DFT results

Calculations on ZnBi2O6 (C2) with PBEsol yield a V/N of 12.8 Å³/atom.